* bare (100) face of MgO, surface Mg atom (bonded to 5 O, and to Cl of the adsorbate; 0.1 Å above the adsorbate-free surface's top heavy atom) beside intact adsorbed MoO2Cl2, adsorption density 0.71 nm⁻²: HSE06 ΔSCF on r²SCAN+rVV10 geometries (remark: its lab check passed, but had no case like this; a bond of the surface opens) Mg 2p3/2 binding energy shift relative to the substrate peak 0.74 eV